First-principles data

| compound | symmetry | case | functional | result |
|---|---|---|---|---|
| In₈Al₄P₆Sb₃As₃ | Cm | - | DFT (r2SCAN) | average distance from As to its 4 nearest neighbors 2.587 angstrom; average distance from Sb to its 4 nearest neighbors 2.728 angstrom |
| ordered W₀.₅Mo₀.₅Te₂ | Cmm2 | 2D sheet, 2L | DFT (r2SCAN) | hole effective mass m_h* harmonically averaged over directions 0.493 m_e |